Calculated properties

At the optB86b-vdW level, Mg4Hf4CuAg3Zn4 (space group P-43m) (remark: doubtful: it includes the strain energy of another functional's geometry) shows a ΔH_mix relative to MgHfCuZn (F-43m) and MgHfAgZn (F-43m) of -0.514 meV/atom.
At the optB86b-vdW level, Mg4Hf4Cu3AgZn4 (space group P-43m, No. 215) (remark: doubtful: it includes the strain energy of another functional's geometry) shows a ΔH_mix relative to MgHfCuZn (F-43m) and MgHfAgZn (F-43m) of 0.892 meV/atom.
According to r2SCAN-L, Mg2Hf2CuAgZn2 (space group P-4m2, No. 115) (remark: doubtful: it includes the strain energy of another functional's geometry) has a ΔH_mix relative to MgHfCuZn (F-43m) and MgHfAgZn (F-43m) of 0.025 meV/atom.